{"formula": "half-Heusler YNiSb", "case": "neutral Ni-on-Sb antisite defect (Ni_Sb), 24-atom cell", "xc": "r2SCAN", "mean outward shift of the defect site's first shell of neighbours [Å]": 0.036, "largest shift of a host atom [Å]": 0.056}
{"formula": "CuPt-ordered Ga2PAs", "sg": "R3m", "case": "neutral As-on-P antisite, 28-atom cell", "xc": "PBE", "mean outward shift of the defect site's first shell of neighbours [Å]": 0.080, "largest shift of a host atom [Å]": 0.084}